Calculated properties

crystal & symmetry & theory & result \\
\hline
Ca2 Pt1 Zn1 & P4/mmm & DFT (r2SCAN) & interband ε2 (0.5 eV) 16; interband ε2 (0.75 eV) 13; interband ε2 (1 eV) 14; interband ε2 (1.25 eV) 36; interband ε2 (1.5 eV) 22; interband ε2 (2 eV) 9.9 \\
Mo5 W7 & Cmmm & DFT (r2SCAN) & interband ε2 (3 eV) 24; interband ε2 (5 eV) 25 \\
MgPt4CuGa2 & R-3m & DFT (r2SCAN) & interband ε2 (3 eV) 9.7; interband ε2 (5 eV) 6.4 \\
Mg2 Pd3 Pt1 & Cmmm & DFT (r2SCAN) & interband ε2 (0.5 eV) 50; interband ε2 (0.75 eV) 41; interband ε2 (1 eV) 36; interband ε2 (1.25 eV) 24; interband ε2 (1.5 eV) 23; interband ε2 (2 eV) 19 \\
La1 Mg2 Zn3 & P6/mmm & DFT (r2SCAN) & interband ε2 (3 eV) 10; interband ε2 (5 eV) 4.2 \\
Ga3 Pt1 Rh1 & Immm & DFT (r2SCAN) & interband ε2 (3 eV) 13; interband ε2 (5 eV) 8.7 \\
Al3 Mg2 & R-3m & DFT (r2SCAN) & interband ε2 (0.5 eV) 161; interband ε2 (0.75 eV) 124; interband ε2 (1 eV) 80; interband ε2 (1.25 eV) 46; interband ε2 (1.5 eV) 30; interband ε2 (2 eV) 18 \\
Co1 Cu2 Se4 & C2/m & DFT (r2SCAN) & interband ε2 (3 eV) 7.3; interband ε2 (5 eV) 4.9 \\
Ga1 Pt2 Rh1 & P4/mmm & DFT (r2SCAN) & interband ε2 (0.5 eV) 29; interband ε2 (0.75 eV) 25; interband ε2 (1 eV) 32; interband ε2 (1.25 eV) 31; interband ε2 (1.5 eV) 33; interband ε2 (2 eV) 25 \\
Al2 Au2 Cu3 & C2/m & DFT (r2SCAN) & interband ε2 (0.5 eV) 77; interband ε2 (0.75 eV) 33; interband ε2 (1 eV) 40; interband ε2 (1.25 eV) 35; interband ε2 (1.5 eV) 21; interband ε2 (2 eV) 17 \\
LaZn2Ga & Amm2 & DFT (r2SCAN) & interband ε2 (3 eV) 14; interband ε2 (5 eV) 7.2 \\
Cu1 Ta2 Zn3 & P6$_3$/mmc & DFT (r2SCAN) & interband ε2 (3 eV) 11; interband ε2 (5 eV) 8.3 \\